DFT results

formula; symmetry; functional; valence-band spin-splitting energy [meV]; spin splitting of the conduction band [meV]
In2O6Te; P321; r2SCAN + SOC; 7; 0.00